With PET-MAD-S 1.6+D3(BJ) (machine-learned potential), we obtain for Li2InGaS4 (I-42m) a frequency of the lowest Γ-point optical mode (negative values denote imaginary frequencies) of 91.94 cm^-1.

With PET-OMat-S (machine-learned potential), we obtain for Mg2Au2Ga (Immm) a frequency of the lowest Γ-point optical mode (negative values denote imaginary frequencies) of 13.41 cm^-1.

With PET-OMAD-S (machine-learned potential), we obtain for ZrGaAl2 (I4/mmm) a frequency of the lowest Γ-point optical mode (negative values denote imaginary frequencies) of 86.94 cm^-1.

With MACE-MPA-0 (machine-learned potential), we obtain for Co9CuSn2 (P-3m1) a frequency of the lowest Γ-point optical mode (negative values denote imaginary frequencies) of 59.01 cm^-1.

Calculations on Pd6Se (R-3m) with DFT (PBEsol) yield a frequency of the lowest Γ-point optical mode (negative values denote imaginary frequencies) of 58.72 cm^-1, a reflectance at 589 nm of 64.68 %, an index of refraction at 589 nm of 2.540, an optical constant k at λ = 589 nm of 4.029, an index of refraction at 193 nm of 1.334 and an optical constant k at λ = 193 nm of 1.771.

Calculations on Sc2Sn2O7 (C2/m) with SevenNet-0 (machine-learned potential) yield a frequency of the lowest Γ-point optical mode (negative values denote imaginary frequencies) of -94.22 cm^-1.

With PET-OMAD-S+D3(BJ) (machine-learned potential), we obtain for ZrTeS4 (P2/m) a frequency of the lowest Γ-point optical mode (negative values denote imaginary frequencies) of 62.85 cm^-1.

Calculations on Ti2MnPt2CuAl2 (P-4m2) with DFT (PBEsol) yield a frequency of the lowest Γ-point optical mode (negative values denote imaginary frequencies) of 78.40 cm^-1.

With DFT (PBEsol), we obtain for L10 FePd (P4/mmm) a frequency of the lowest Γ-point optical mode (negative values denote imaginary frequencies) of 175.6 cm^-1.

Calculations on TiMo2TaSi4 (Pmm2) with SevenNet-0 (machine-learned potential) yield a frequency of the lowest Γ-point optical mode (negative values denote imaginary frequencies) of 62.66 cm^-1.

Calculations on CsNaTlBi (R3m) with DFT (PBEsol) yield a frequency of the lowest Γ-point optical mode (negative values denote imaginary frequencies) of 36.36 cm^-1.

Calculations on Hg2Cd2S3Te (P4mm) with MACE-MPA-0 (machine-learned potential) yield a frequency of the lowest Γ-point optical mode (negative values denote imaginary frequencies) of 16.95 cm^-1.

With MACE-MPA-0 (machine-learned potential), we obtain for BaAl4S7 (C2/c) a frequency of the lowest Γ-point optical mode (negative values denote imaginary frequencies) of 34.97 cm^-1.

Calculations on NiAg2Cu3Sn6 (P3m1) with PET-OMat-S (machine-learned potential) yield a frequency of the lowest Γ-point optical mode (negative values denote imaginary frequencies) of 37.40 cm^-1.

With DFT (PBEsol), we obtain for MnAu2Ag6 (P-1) a frequency of the lowest Γ-point optical mode (negative values denote imaginary frequencies) of 75.73 cm^-1.

Calculations on NaLiRu2S6 (C2) with MACE-MPA-0 (machine-learned potential) yield a frequency of the lowest Γ-point optical mode (negative values denote imaginary frequencies) of -49.67 cm^-1.

With SevenNet-0+D3(BJ) (machine-learned potential), we obtain for C6Cl8O4 (P-1) (remark: doubtful: it relaxed to a cell whose proportions differ from the given one's by over 8%) a frequency of the lowest Γ-point optical mode (negative values denote imaginary frequencies) of 34.05 cm^-1.

With PET-MAD-S 1.6 (machine-learned potential), we obtain for CuAgCdGeSe2Te2 (P1) a frequency of the lowest Γ-point optical mode (negative values denote imaginary frequencies) of 37.58 cm^-1.

With SevenNet-0 (machine-learned potential), we obtain for Co4Sb4SeS3 (R3) a frequency of the lowest Γ-point optical mode (negative values denote imaginary frequencies) of 68.50 cm^-1.

Calculations on Ga2Al5N4Bi3 (R3m) with PET-OMAD-S (machine-learned potential) yield a frequency of the lowest Γ-point optical mode (negative values denote imaginary frequencies) of -26.91 cm^-1.

With PET-OMat-S (machine-learned potential), we obtain for ScNiO3 (Pnma) a frequency of the lowest Γ-point optical mode (negative values denote imaginary frequencies) of 78.96 cm^-1.

With WC, we obtain for InBiS2 (R-3m) a frequency of the lowest Γ-point optical mode (negative values denote imaginary frequencies) of 36.34 cm^-1.

Calculations on Au2Mg (P63/mmc) with EAM (force field) yield a frequency of the lowest Γ-point optical mode (negative values denote imaginary frequencies) of -65.79 cm^-1.

Calculations on SnMoS4 (P2/m) with rVV10 yield a frequency of the lowest Γ-point optical mode (negative values denote imaginary frequencies) of -82.48 cm^-1.